1. gaseous P(OMe)2, name: dimethoxophosphorus: binary-encounter-Bethe (BEB) theory on G0W0 levels//ωB97X-D3(BJ) (remark: not checked against measurements) electron energy at the peak of the ionization cross section 78 eV